{"compound": "Ti₇As₂S₂", "space_group": "Imm2", "system": "S-site Se, 1/6 substitution", "method": "r²SCAN", "density of states within about 0.4 eV of the Fermi energy [states/eV per atom]": 0.624}
{"compound": "Fe₃PtNi₂", "space_group": "Cmmm", "system": "(100) face, film thickness 7.2 Å", "method": "EAM (force field)", "surface energy σ [J m⁻²]": 2.11}
{"compound": "L12 FePd3", "space_group": "Pm-3m", "system": "Au substituting for Fe, 1 in 8", "method": "PBEsol", "density of states within about 0.4 eV of the Fermi energy [states/eV per atom]": 0.944, "spin polarization near the Fermi level [%]": -40.52, "cell spin magnetic moment [Bohr magnetons]": 29.78, "maximum spin magnetic moment on a single atom [Bohr magnetons]": 3.327}
{"compound": "MgLaPd2Al", "space_group": "P4/nmm", "system": "(100) surface, 6.4 Å film", "method": "PBEsol", "WF [eV]": 3.64}
{"compound": "Cs₄Rb₂SbBi", "space_group": "P-6m2", "system": "Cs-site K (next to 1 Bi, 4 Cs, 3 Rb and 3 Sb), 1/16 substitution", "method": "PBEsol", "substitution energy E_sub [eV]": 0.12}
{"compound": "SrTi₃O₇", "space_group": "P2₁/m", "method": "HSE06", "50th-percentile optical transition energy [eV]": 8.316}
{"compound": "Zr₂PdGa", "space_group": "P4/mmm", "method": "HSE06", "bulk elastic modulus [GPa]": 125}
{"compound": "Zr7As4", "space_group": "P-1", "method": "LDA", "density of states within about 0.4 eV of the Fermi energy [states/eV per atom]": 0.715}
{"compound": "gamma-SrRh₂As₂", "system": "(101) face, film thickness 19.1 Å", "method": "r2SCAN+SOC", "WF [eV]": 4.29}
{"compound": "RbMgCrF₆", "space_group": "P312", "method": "HSE06", "computed E_g [eV]": 5.95}
{"compound": "ordered HfSe₁.₇₅Te₀.₂₅", "space_group": "P3m1", "system": "neutral native Te interstitial, 36-atom supercell", "method": "rVV10", "density of states within about 0.4 eV of the Fermi energy [states/eV per atom]": 0.211}
{"compound": "HfZr₃Al₂C₂", "space_group": "P3m1", "system": "neutral native C interstitial, 32-atom supercell", "method": "LAK", "density of states within about 0.4 eV of the Fermi energy [states/eV per atom]": 0.379}
{"compound": "Pb6Se5Te", "space_group": "P-3m1", "system": "(10-10) surface, 7.5 Å film", "method": "MS0", "computed E_g [eV]": 1.03}
{"compound": "ordered Al₀.₃₇₅In₀.₆₂₅P", "space_group": "C2/m", "method": "PBEsol", "formation enthalpy [eV per atom]": -0.07}
{"compound": "Sc₃Zn₂Ga", "space_group": "P-3m1", "system": "(11-20) face, film thickness 4.7 Å", "method": "PET-MAD-S 1.6 (machine-learned potential)", "surface energy σ [J m⁻²]": 1.40}
{"compound": "CoNi₄", "space_group": "I4/m", "system": "(001) face, film thickness 5.2 Å", "method": "LDA", "total magnetic moment per atom [μB per atom]": 0.92}